Calculated properties

When O interstitial near the amorphous Al2O3/amorphous InGaZn4O7 interface (d = 0.1 Å from interface 1 into a-Al2O3, bonding: 2 O (q = +2), 2 Al + 3 Zn (q = -2)) is calculated with r2SCAN (remark: one site in one model; the defect moves or rebonds away from this site; not converged with the cell's size; its depth differs with its charge; the same calculation in HSE06 missed its lab check), the effective correlation energy U (charge 0) is 0.13 eV. We ran transition-state theory on RPBE//r2SCAN+rVV10 on the reaction H2O(g) + H* → OH* + H2(g) (exchange with a surface group; the molecule's H atom bonds to the surface group's H atom, and the rest of the molecule stays on the surface) at a surface Al atom on otherwise bare AlN(11-20) surface (periodic cell with a 1.07 nm² cross section) (remark: not checked against measurements; a lower path may exist; the saddle may be that of another motion) and found that its log10 of the rate constant of crossing the barrier in s⁻¹ (from the adsorbed state, 1100 °C) is 12.0. We ran r2SCAN ΔSCF on r2SCAN+rVV10 geometries on a surface O atom (bonded to H and 3 Zn; level with the adsorbate-free surface's top heavy atom) beside reacted acetic acid (split into C2H3O2 (on Zn) and H (on O)) on bare w-ZnO(10-10) (coverage 0.75 × 10¹⁴ cm⁻²) (remark: other products may be lower) and found that its core-level O 1s binding energy (from the vacuum level of the adsorbate-free surface, calibrated to one measured line) is 537.63 eV, its core-level O 1s binding-energy shift (relative to the substrate's own line) is 2.16 eV, its initial-state part of the O 1s shift (relative to the substrate's own line) is 1.04 eV and its final-state (screening) part of the O 1s shift (relative to the substrate's own line) is 1.12 eV. We ran r2SCAN on an O atom (bonded to 3 Ga; 3.16 Å from the defect) at an O vacancy holding one H (charge +1; as H on metal; the missing O was bonded to 3 Ga; nearest metals Ga at 2.0 Å, Ga at 2.1 Å, Ga at 2.2 Å, In at 3.5 Å and In at 3.7 Å) in amorphous oxide of In and Ga in the atomic ratio 1:5 (remark: such values missed their lab check; a learned potential made the glass) and found that its quadrupole coupling C_Q of ¹⁷O is 5.49 MHz and its field-gradient asymmetry η is 0.67. We ran r2SCAN on a Zn atom (bonded to 3 O; to 4 O without the defect; 3.16 Å from the defect) at an O vacancy holding two H (charge 0; as two H on metals; the missing O was bonded to 1 In and 3 Zn; nearest metals Zn at 1.8 Å, In at 1.9 Å, Zn at 2.0 Å, Zn at 3.2 Å and Zn at 3.2 Å) in a-InGaZnO4 (low density, 4.75 g/cc) (remark: not checked against measurements; a learned potential made the glass; includes a lasting rearrangement of the glass; with the core hole its sign may differ) and found that its initial-state Zn 1s binding-energy shift (relative to its element's mean in the defect-free film) is 0.97 eV and its initial-state Zn 1s binding-energy shift (relative to the same atom without the defect) is 0.34 eV. When splitting of Si(CH3)2(OH)–OSiH3 (a cluster mimicking low-k organosilica) at the Si–O bond by HF and H3O⁺ acting together in water (extra explicit H2O: 3, etchant: 1 mol/L, preassociated, pathway: direct, no adduct) is calculated with PBE0-D3(BJ)/SMD//B3LYP-D4 (remark: this method missed its lab check), the Gibbs energy of the transition state relative to the separated reactants (Si-F forms, Si-O breaks and 2 H transfers, 25 °C) is 87.9 kJ/mol. When an O atom (bonded to 2 In and 1 Ga; 3.63 Å from the defect) at an O vacancy holding two H (charge +2; as one H on metal and a hydroxyl; the missing O was bonded to 3 In and 1 Ga; nearest metals Ga at 2.0 Å, In at 2.1 Å, In at 2.2 Å, In at 2.4 Å and In at 3.6 Å) in amorphous oxide of In and Ga in the atomic ratio 3:1 is calculated with r2SCAN (remark: such values missed their lab check; a learned potential made the glass), the quadrupole coupling C_Q of ¹⁷O is 5.86 MHz and the field-gradient asymmetry η is 0.33. When the F–vacancy complex in Au (Fm-3m) (F at a site neighboring 12 Au) is calculated with r2SCAN+rVV10 on rescaled r2SCAN geometries (remark: not checked against measurements), the binding energy of interstitial F to the vacancy (positive if they attract, without zero-point energy) is 1.56 eV. When a Zn atom (bonded to 4 O; 2.50 Å from the defect) at an O vacancy (charge +2; the missing O was bonded to 1 In and 2 Zn; nearest metals Zn at 2.2 Å, In at 2.2 Å, Zn at 2.2 Å, Zn at 2.5 Å and Zn at 2.8 Å) in amorphous In-Zn oxide (In:Zn = 1:3) is calculated with HSE06 on r2SCAN geometries (remark: such values missed their lab check; a learned potential made the glass), the quadrupole coupling C_Q of ⁶⁷Zn is 17.5 MHz. We ran rev-vdW-DF2//r2SCAN+rVV10 on the ligand transfer F* + AlCl2(CH3) → Cl* + AlFCl(CH3), which hands Cl to a top Li atom (originally bonded to 5 F) on LiF(100) (lateral cell area of 1.18 nm²) (remark: not checked against measurements) and found that its adsorption energy before reaction (negative if bound) is -1.41 eV, its reaction energy (from the separated reactants to the separated products) is 0.10 eV, its reaction energy (from the separated reactants to the adsorbed products, before desorption) is -1.27 eV and its desorption energy of the gaseous product is 1.37 eV. When an In atom (bonded to 5 O; to 4 O without the defect; 3.26 Å from the defect) at an O vacancy (charge +2; the missing O was bonded to 1 In and 3 Zn; nearest metals Zn at 1.8 Å, In at 2.5 Å, Zn at 2.5 Å, Zn at 2.6 Å and In at 3.3 Å) in amorphous In-Zn oxide (In:Zn = 1:2) is calculated with HSE06 on r2SCAN geometries (remark: such values missed their lab check, which had only other elements; a learned potential made the glass; includes a lasting rearrangement of the glass), the quadrupole coupling C_Q of ¹¹⁵In is -231 MHz. We ran HSE06-D3(BJ)//r2SCAN+rVV10 on the reaction SiHCl3(g) → SiCl3* + H* (dissociative adsorption; SiCl3 goes to the Sn atom and H to the Ge atom) at the two atoms of one dimer (bare Ge and bare Sn) on otherwise H-covered Ge(001)-2×1 (2.56 nm² cell) (remark: not checked against measurements) and found that its adsorption energy before reaction (negative if bound) is -0.62 eV and its reaction energy (from the separated reactants to the product) is -1.73 eV. We ran RPBE on r2SCAN geometries on Ir diffusion by exchange with a vacancy in TaSi2 (P6222) (Ta-site substitutional–vacancy pair, vacancy also on the Ta site) (remark: not checked against measurements) and found that its solute-vacancy binding energy (positive if they attract) is 0.36 eV. We ran HSE06 on r2SCAN+rVV10 geometries on monoclinic ZrO2, space group P21/c, with Ca on 3.12% and Nb on 6.25% of cation sites (zero pressure, one Zr29Nb2CaO64 SQS) (remark: not checked against measurements) and found that its calculated band gap (counting any defect levels) is 4.63 eV. We ran HSE06 on As on N's site next to Ca on Ga's site in wurtzite GaN (P63mc) (charge 0, spin 1/2, about C3v symmetry, nucleus: N with 4 Ga at 1.94 to 1.97 Å, 3.18 Å from the atom with the most spin, mean of 3 alike) and found that its principal ¹⁴N hyperfine value (smallest in size) is 5.07 MHz, its principal ¹⁴N hyperfine value (middle in size) is 5.14 MHz, its principal ¹⁴N hyperfine value (largest in size) is 14.4 MHz and its core-polarization part of the isotropic ¹⁴N hyperfine coupling is -3.03 MHz. When a surface O atom (bonded to H and Hf, and to Hf of the adsorbate; donating an H bond to O; 0.3 Å below the adsorbate-free surface's top heavy atom; one of 2 alike) beside reacted Hf(NEtMe)4 (turned into C12H33HfN4 (with H from the slab, on Hf and O)) on hydroxylated m-HfO2(-111) termination (per nm²: 2.3 terminal OH, 2.3 μ-OH, 2.3 H2O) (coverage 0.76 × 10¹⁴ cm⁻²) is calculated with r2SCAN on r2SCAN+rVV10 geometries (remark: other products may be lower), the Bader charge of O (ground state) is -1.34 e, the Bader charge of O (with the core hole, counting its charge) is -0.84 e and the range of the initial-state O 1s shifts over the like atoms (highest less lowest) is 0.28 eV. When a substitutional Na impurity at the In site (Na_In) in InAl3As4 (P-43m) (atomically ordered alloy) is calculated with HSE06 (remark: not converged with the cell's size), the transition level above valence band (0/-1) is 0.58 eV, the transition level below conduction band (0/-1) is 1.57 eV, the transition level above valence band (-1/-2) is 0.84 eV and the transition level below conduction band (-1/-2) is 1.31 eV. We ran LDA on KNbO3 (perovskite) ((111)-oriented single-domain R3m film, misfit strain um = -2%, pseudocubic axes ordered a ≤ b ≤ c, 0 K, fixed-strain boundary conditions) (remark: the same calculation in r2SCAN+rVV10 missed its lab check; the cell is polar, so this may be a frozen ferroelectric's response) and found that its lowest principal static permittivity is 73.5, its middle principal static permittivity is 106 and its highest principal static permittivity is 106. When the band of the O-H stretch of hydrogen-bonded OH bonded to Si (the higher in wavenumber of 2 such; one mode per cell) at the reacting site before the step O-H* + O-Hf(OH)3* → (O)2Hf(OH)2* + H2O (earlier: HfCl4 binds at O-H and loses Cl as HCl, then H2O replaces the grafted group's Cl with OH, releasing HCl (three times)) on a-SiO2 terminated by OH at an areal density of 4.1 nm⁻² (lateral cell size 1.5 nm²) is calculated with r2SCAN+rVV10 (remark: such values missed their lab check in r2SCAN+rVV10; one small patch, and a learned potential made the glass), the harmonic wavenumber is 3551 cm-1 and the harmonic wavenumber with D in place of H is 2590 cm-1. When the reaction N-H* + SiH2(NMe2)2 → N-SiH2(NMe2)* + HNMe2 (first ligand exchange) on (0001)-oriented beta-Si3N4 with surface concentrations of 6.0 NH2/nm2 and 6.0 NH/nm2 (periodic cell with a 1.50 nm² cross section) is calculated with transition-state theory on HSE06-D3(BJ)//r2SCAN+rVV10 with a ωB97M-V cluster correction (remark: r2SCAN+rVV10 missed its lab check on barriers; a higher saddle may lie on the way), the log10 of the rate constant of crossing the barrier in s⁻¹ (from the adsorbed state, 100 °C) is -5.3, the log10 of the rate constant of crossing the barrier in s⁻¹ (from the adsorbed state, 200 °C) is -1.8, the log10 of the rate constant of crossing the barrier in s⁻¹ (from the adsorbed state, 300 °C) is 0.4 and the log10 of the rate constant of crossing the barrier in s⁻¹ (from the adsorbed state, 400 °C) is 2.0. When Te at a substitutional site neighboring a N interstitial defect (Te_Si–N_i) in diamond cubic Si (ground-state configuration in each charge state) is calculated with HSE06, the relaxation volume (charge +1, Fermi level at the valence band top) is 21.7 Å³, the relaxation volume (charge +1, Fermi level at the conduction band bottom) is 18.9 Å³, the slope of the formation energy with tensile biaxial strain in the (001) plane (charge +1, Fermi level at the valence band top, minimum over orientations) is -195 meV/%, the slope of the formation energy with tensile biaxial strain in the (001) plane (charge +1, Fermi level at the valence band top, maximum over orientations) is -111 meV/%, the slope of the formation energy with tensile strain under uniaxial stress along [110] (charge +1, Fermi level at the valence band top, minimum over orientations) is -145 meV/% and the slope of the formation energy with tensile strain under uniaxial stress along [110] (charge +1, Fermi level at the valence band top, maximum over orientations) is -20 meV/%. When C diffusion along the coincidence interface of Rh(111) with Ti(0001) (matched at 16:13 surface cells, rotated by 13.9°, Ti strained by 1.6% and 1.6%) is calculated with RPBE (remark: the same calculation in r2SCAN missed its lab check; an idealized interface; metastable, as the host can rebuild around the defect; the defect probably lies lower away from the interface), the activation energy including any defect formation (along [-101]) is 0.74 eV, the activation energy including any defect formation (along [1-21]) is 0.74 eV, the activation energy in the easiest direction minus the bulk's is -0.80 eV and the activation energy in the easiest direction minus the bulk's, plus the segregation energy is -1.24 eV. We ran PBEsol on r2SCAN+rVV10 geometries on ferroelectric t-KNbO3(001) (P4mm) between (001)-oriented gold plates with no voltage across them (16-cation-plane film, NbO2-terminated at the bottom and KO-terminated at the top, Au (fcc) strained to the film in-plane lattice, sharp interfaces, single domain, polarization up, toward the top electrode) (remark: the same calculation in HSE06 missed its lab check; sensitive to the k-mesh; a band edge is near the Fermi level in r2SCAN+rVV10, so carriers may spill into the film) and found that its electron barrier (interface that the polarization points away from) is 0.02 eV, its electron barrier (interface that the polarization points toward) is 1.09 eV, its hole barrier (interface that the polarization points away from) is 1.54 eV and its hole barrier (interface that the polarization points toward) is 0.47 eV. We ran r2SCAN+rVV10 on a 4-layer stack of GaSe in AbbA BccB CbbC BccB stacking (sites lettered from the bottom, anions in capitals) (remark: not checked against measurements) and found that its valence band maximum relative to the vacuum above (at 0.07 of the way from Γ to K) is -5.505 eV, its share of the valence band maximum on layer 1 from the bottom is 14 %, its share of the valence band maximum on layer 2 from the bottom is 36 %, its share of the valence band maximum on layer 3 from the bottom is 36 %, its share of the valence band maximum on layer 4 from the bottom is 14 % and its conduction band minimum relative to the vacuum above (at Γ) is -3.785 eV. When the reaction Ru(acac)2(CO)2* + H* → Ru(acac)(CO)2* + Hacac* on Ru(0001) (Hacac: acetylacetone (enol), acac: acetylacetonate) is calculated with harmonic transition-state theory on RPBE//rev-vdW-DF2 (remark: a ligand is bound by another atom than usual; a lower path, on which other bonds change too, may exist; an H atom lies under the surface at this top, so a lower path may exist; only an estimate, as no saddle converged), the log10 of the backward rate constant in s⁻¹ (300 °C, per site at unit coverages) is 4.6. We ran LAK on r2SCAN geometries on an O atom (bonded to 3 In at 2.06 to 2.09 Å) in a-In–Ga–Zn–O with cation ratio In:Ga:Zn = 10:1:1 (pristine structure from quench run 5) (remark: such values missed their lab check; a learned potential made the glass) and found that its quadrupole coupling C_Q of ¹⁷O is 4.41 MHz. When a Cr interstitial defect (Cr_i) in Ge4SeS3 (P-1) (atomically ordered alloy) is calculated with HSE06 (remark: a lower state may be missing; a less sure level; this method missed its lab check on levels), the zero phonon line (electron capture at charge +2) is 1.04 eV, the relaxation energy (electron capture at charge +2) is 0.44 eV, the emission peak if radiative (electron capture at charge +2) is 0.60 eV and the emission width at 300 K (electron capture at charge +2) is 0.36 eV. We ran RPBE on r2SCAN geometries on Re impurity in MoN (Pnma) (rich limits from the elemental reference phases or the onset of spontaneous vacancy formation, neglecting secondary compound phases) (remark: not checked against measurements; the perfect host can distort, which makes this less sure; this route is in doubt) and found that its equilibrium activation energy of diffusion as an interstitial, from its most stable site (Mo-rich) is 9.66 eV and its equilibrium activation energy of diffusion as an interstitial, from its most stable site (N-rich) is 10.10 eV. When a substitutional Ag impurity at the Ge site (Ag_Ge) in tetragonal GeO2 (charge 0, spin 1/2, about D2h symmetry, nucleus: Ge with 6 O at 1.82 to 1.92 Å, 3.48 Å from the atom with the most spin, mean of 4 alike) is calculated with PBEsol on HSE06 geometries, the quadrupole coupling eQVzz/h of ⁷³Ge is 26.8 MHz and the net spin on the atom (in its Voronoi cell) is 0.003 electrons. We ran LAK on r2SCAN geometries on an O atom (bonded to 4 In at 2.07 to 2.60 Å) in In2O3 in the amorphous phase (pristine structure from quench run 5) (remark: such values missed their lab check; a learned potential made the glass) and found that its quadrupole coupling C_Q of ¹⁷O is -2.26 MHz. When gaseous MgCp(SiH3) (name: (cyclopentadienyl)(silyl)magnesium) is calculated with G0W0@ωB97X-D3(BJ)//ωB97X-D3(BJ) (remark: not checked against measurements), the binding energy of occupied level 8 (counted from the highest, with levels of like energy grouped) is 17.7 eV, the binding energy of occupied level 9 (counted from the highest, with levels of like energy grouped) is 18.2 eV, the binding energy of occupied level 10 (counted from the highest, with levels of like energy grouped) is 22.7 eV and the binding energy of occupied level 11 (counted from the highest, with levels of like energy grouped) is 27.2 eV. We ran r2SCAN on a Si dangling bond (backed by two Si and one Ge) with added F near the interface of nitrided SiO2 on Si0.75Ge0.25(110) strained to Si (1.0 Å into the Si0.75Ge0.25 from interface 2) (remark: one site in one model; the site was built around H, so may be tight; a lower structure may be missing; not checked against measurements) and found that its binding energy (positive if bound) relative to a free F atom (charge 0 before and after) is 5.73 eV, its binding energy (positive if bound) relative to a free F atom (Fermi level at the VBM of Si0.75Ge0.25) is 5.73 eV, its binding energy (positive if bound) relative to a free F atom (Fermi level at mid-gap of Si0.75Ge0.25) is 5.73 eV and its binding energy (positive if bound) relative to a free F atom (Fermi level at the CBM of Si0.75Ge0.25) is 5.61 eV.